Computed values

ordered MoSi0.5Ge0.5, film with its surfaces parallel to the (100) planes, around 10 angstroms thick, outermost molybdenum swapped out for niobium
functional: PBE
work function φ: 3.9 eV

SnSiGeO6 (space group #1)
functional: HSE06@PBE
computed largest spacing between adjacent energy levels near the Fermi level: 4.916 eV
computed gap between the highest occupied and lowest unoccupied levels: 4.916 eV

NaLiNb2O6 (space group R3), neutral Na-on-Li antisite, 40-atom cell, from the pure elements
functional: PBE
remark: doubtful: it includes the strain energy of another functional's geometry
formation enthalpy: 0.5 eV

As4S3Se3 (space group Cm), sheet, 1 layer
functional: PBE+D4
directionally averaged hole effective mass (harmonic mean): 0.422 m_0

CoFe2O4 (space group #227)
functional: PBEsol
magnetic moment per atom: 0.7 μB/atom
observed: saturation moment per atom 0.529 μB (inverse spinel, extrapolated to 0 K)

wurtzite CdTe (space group P63mc)
functional: PBE
formation energy: -0.5 eV per atom
observed: CdTe (F-43m): formation enthalpy -102 kJ/mol (298 K)

Sc2GaN3 (space group P-3m1), (10-10) surface, 5.5 Å film
functional: PBE
average nearest-neighbor distance ⟨dNN⟩: 1.970 angstrom
distance between the top and bottom atomic planes of the slab: 5.108 angstrom
min. internuclear distance: 1.861 angstrom

ZnGeAs2, film with its surfaces parallel to the (110) planes, around 8 angstroms thick, outermost arsenic swapped out for phosphorus
functional: HSE06
computed minimum direct band gap: 1.531 eV

α-quartz GeO2 (10-11) surface (space group #154), 10.5 Å thick film
functional: PBE
average nearest-neighbor distance ⟨dNN⟩: 1.765 angstrom
distance between the top and bottom atomic planes of the slab: 9.361 angstrom
min. internuclear distance: 1.671 angstrom

strontiofluorite (SrF2), (1 1 1) surface, 10.1 Å thick film
functional: PBEsol
computed minimum direct band gap: 6.395 eV

ordered Ge0.75Si0.25 (11-20) surface (space group #160), d_slab = 9.9 Å, hydrogen termination
functional: HSE06@PBE
CBM depth below vacuum: 3.1 eV

NiTi2 (space group Fm-3m), neutral Ti-on-Ni antisite, 24-atom cell
functional: PBE
mean outward NN displacement Δr around the defect: 0.059 angstrom
largest displacement magnitude among host-lattice atoms: 0.059 angstrom